DFT results

crystal	space group	theory	remark	result	experiment
C13H11IN2O4S	P-1	r²SCAN+rVV10	-	N 2p PDOS per atom integrated over occupied states 2.8; nitrogen 2p band centre (filled states only, valence band top at zero) -6.50 eV; S 3p PDOS per atom integrated over occupied states 1.5; sulfur 3p band centre (filled states only, valence band top at zero) -7.53 eV; I 5p PDOS per atom integrated over occupied states 4.9; iodine 5p band centre (filled states only, valence band top at zero) -1.80 eV	-
C<sub>2</sub>I<sub>2</sub>F<sub>4</sub>	P2<sub>1</sub>/c	r²SCAN+rVV10	-	mean Bader charge on carbon atoms 1.20 e; mean Bader charge on iodine atoms 0.15 e; mean Bader charge on fluorine atoms -0.68 e	-
LaPdAuAl<sub>2</sub>	P4/nmm	r2SCAN meta-GGA	-	interband part of Im ε(ω) at a photon energy of 0.5 eV 80; interband part of Im ε(ω) at a photon energy of 0.75 eV 42; interband part of Im ε(ω) at a photon energy of 1 eV 31; interband part of Im ε(ω) at a photon energy of 1.25 eV 23; interband part of Im ε(ω) at a photon energy of 1.5 eV 17; interband part of Im ε(ω) at a photon energy of 2 eV 13	-
LaSc<sub>3</sub>Al<sub>4</sub>	Pmma	r2SCAN meta-GGA	-	mean Bader charge on lanthanum atoms 0.88 e; mean Bader charge on scandium atoms 1.29 e; mean Bader charge on aluminum atoms -1.19 e	-
MnPd<sub>6</sub>Te	P4/mmm	r2SCAN meta-GGA	-	theoretical band gap 0.00 eV	-
Y<sub>3</sub>CoO<sub>6</sub>	Cmc2<sub>1</sub>	HSE06 hybrid DFT	-	magnitude of the largest Co magnetic moment within atomic spheres 2.86 μB; magnitude of the largest O magnetic moment within atomic spheres 0.23 μB	-
CuBr-IV	-	r²SCAN+rVV10	-	effective mass of holes in the a–b plane 1.3 m₀; hole effective mass along c 2.1 m₀	CuBr (F-43m): hole mass = 1.4 m_e (from emission band temperature shift, exciton-electron collision emission), hole mass = 1.4 m_e (weighted average)
Ca1 Ni1 O12 P4	No. 15	r²SCAN+U	-	nearest-neighbour bond length d(P–O) 1.47 Å; nearest-neighbour bond length d(Ni–O) 2.04 Å; nearest-neighbour bond length d(Ca–O) 2.24 Å	-
CrFe<sub>2</sub>Ni	Cmm2	r2SCAN meta-GGA	-	orbital-resolved DOS at E<sub>F</sub> for Cr 3d (eV⁻¹ per Cr atom) 1.10; orbital-resolved DOS at E<sub>F</sub> for Fe 3d (eV⁻¹ per Fe atom) 0.46; orbital-resolved DOS at E<sub>F</sub> for Ni 3d (eV⁻¹ per Ni atom) 0.67	-
ZrMnAu<sub>4</sub>	P4/mmm	r2SCAN meta-GGA	-	absorption cross section per unit volume of a small sphere in water from 400 to 700 nm 15 μm²/μm³; absorption cross section per unit volume of a small sphere in water from 700 to 1350 nm 6.3 μm²/μm³	-
PbMoCl<sub>6</sub>	C2/c	HSE06 hybrid DFT	-	theoretical minimum direct energy gap 1.56 eV	-
Y<sub>2</sub>IrPtIn<sub>4</sub>	Amm2	r2SCAN meta-GGA	-	450 nm reflectance 50 %; 550 nm reflectance 52 %; 633 nm reflectance 53 %; 650 nm reflectance 54 %	-
Cs3Fe2S4	Pnma	r²SCAN+rVV10	-	enthalpy of formation -1.16 eV per atom	-
Ba<sub>4</sub>Sr<sub>2</sub>Ca<sub>5</sub>	Pbam	r2SCAN meta-GGA	-	nearest-neighbour bond length d(Sr–Ca) 3.92 Å; nearest-neighbour bond length d(Ba–Ca) 4.12 Å; nearest-neighbour bond length d(Ba–Sr) 4.14 Å; shortest Ca–Ca distance 4.21 Å	-
SrRh<sub>2</sub>Ge	Cmcm	r2SCAN meta-GGA	-	plasma energy ħω_p 1.70 eV; rms band velocity at the Fermi level 3.42 ×10⁵ m/s; ρ<sub>0</sub> × λ 64.3 ×10⁻¹⁶ Ω m²; minimum plasma frequency 1.40 eV; largest principal value of ω<sub>p</sub> 1.85 eV; resistivity–mean free path product along the best axis 54.9 ×10⁻¹⁶ Ω m²	-
Ba<sub>2</sub>Pd<sub>2</sub>Zn	Immm	r2SCAN meta-GGA	metallic, and in good metals electrons carry most of the heat	bulk modulus divided by modulus of rigidity 2.90; compressional wave velocity 2.88 km s⁻¹; shear-wave speed c<sub>s</sub> 1.40 km s⁻¹; Debye-averaged speed of sound 1.57 km s⁻¹; Debye characteristic temperature 157 K; lower limit of lattice thermal conductivity 0.35 W m-1 K-1	-
LaAg<sub>2</sub>Sn<sub>2</sub>	C2/m	r2SCAN meta-GGA	-	Sn 5s PDOS per atom integrated over occupied states 1.5; occupied Sn 5s band center relative to the Fermi level -7.50 eV; Sn 5p PDOS per atom integrated over occupied states 3.0; occupied Sn 5p band center relative to the Fermi level -2.60 eV	-
Y<sub>4</sub>SiI<sub>5</sub>	C2/m	r²SCAN+rVV10	-	mean atomic volume 33.2 Å³/atom	-
MnFe<sub>2</sub>	Cmcm	r2SCAN meta-GGA	-	enthalpy of formation 0.10 eV per atom	-
SrYZn<sub>2</sub>Ga<sub>2</sub>	P-3m1	r2SCAN meta-GGA	-	incompressibility 57 GPa	-
ErPt<sub>2</sub>Si<sub>2</sub>	P4/nmm	r2SCAN meta-GGA	-	ε′(633 nm) -2.1; Im(ε) at 633 nm 11	-
Cs2CaP2O6	R-3m	r2SCAN meta-GGA	-	enthalpy of formation -2.62 eV per atom	-
VWAl	Cmcm	r2SCAN meta-GGA	-	DOS at E<sub>F</sub> with SOC 0.36 per eV per atom; atomisation energy per atom including spin-orbit effects 5.41 eV per atom	-
MnInCr<sub>4</sub>S<sub>8</sub>	F-43m	r2SCAN meta-GGA	-	modulus of rigidity (G) 34.1 GPa; Young's modulus (Y) 90.0 GPa; Poisson ratio (ν) 0.32; mass density 3.96 g/cc; incompressibility K 83.1 GPa; universal elastic anisotropy index 0.43	-
KBiF6	P42/mcm	r2SCAN meta-GGA	-	formation energy relative to the convex hull 5 meV/atom; cohesive energy 3.43 eV per atom; mass density 4.28 g/cc; formation energy E<sub>f</sub> calculated with spin–orbit coupling (SOC) -2.316 eV per atom	-
AgAu<sub>4</sub>Zn<sub>2</sub>Al	R-3m	r2SCAN meta-GGA	-	Al 3p PDOS per atom integrated over occupied states 2.8; occupied Al 3p band center relative to the Fermi level -4.54 eV	-
LaY2P3	P-3m1	r2SCAN meta-GGA	-	mean atomic volume 24.6 Å³/atom	-
Tl<sub>2</sub>ReBr<sub>4</sub>Cl<sub>2</sub>	C2/m	r²SCAN+rVV10	-	DOS effective mass m<sub>d</sub>* of the conduction band 1.4 m₀; N<sub>c</sub> at 300 K 4.1e+19 per cm³; energy offset of the next same-spin conduction band 0.27 eV; hole effective mass m<sub>h</sub>* 2.4 m₀; hole density-of-states effective mass 2.2 m₀; N<sub>v</sub> at 300 K 8.4e+19 per cm³	-
ScRh<sub>2</sub>Si<sub>3</sub>	I4/mmm	r2SCAN meta-GGA	-	elastic modulus c<sub>11</sub> 235 GPa; elastic modulus c<sub>12</sub> 99.7 GPa; elastic modulus c<sub>13</sub> 127 GPa; elastic modulus c<sub>33</sub> 302 GPa; elastic modulus c<sub>44</sub> 56.0 GPa; elastic modulus c<sub>66</sub> 74.3 GPa	-
brannerite-type MgV2O6	C2/m	r²SCAN+rVV10	-	mean Bader charge on magnesium atoms 1.78 e; mean Bader charge on vanadium atoms 2.28 e; mean Bader charge on oxygen atoms -1.06 e	-
CaCu3P2	C2/m	r2SCAN meta-GGA	-	interband part of Im ε(ω) at a photon energy of 0.5 eV 22; interband part of Im ε(ω) at a photon energy of 0.75 eV 11; interband part of Im ε(ω) at a photon energy of 1 eV 13; interband part of Im ε(ω) at a photon energy of 1.25 eV 13; interband part of Im ε(ω) at a photon energy of 1.5 eV 14; interband part of Im ε(ω) at a photon energy of 2 eV 13	-
Co<sub>3</sub>MnO<sub>8</sub>	P6<sub>3</sub>mc	r²SCAN+U	-	linear pressure coefficient of E<sub>g</sub> -9.4 meV/GPa; theoretical volume deformation potential of the band gap a<sub>V</sub> 1.49 eV; fractional change in magnetic moment per fractional change in volume 0.97; incompressibility K 158 GPa	-